Calculated properties

Calculations on BaAgAuSn₂ intermetallic in I-4m2, tetragonal with DFT (r2SCAN) yield an average Ba Bader charge of 1.30 e, an average Ag Bader charge of -0.34 e, an average Au Bader charge of -0.87 e and an average Sn Bader charge of -0.05 e.

With DFT (r2SCAN), we obtain for MgCoRh₂ intermetallic in P4/mmm, tetragonal an average Mg Bader charge of 1.58 e, an average Co Bader charge of 0.46 e and an average Rh Bader charge of -1.02 e.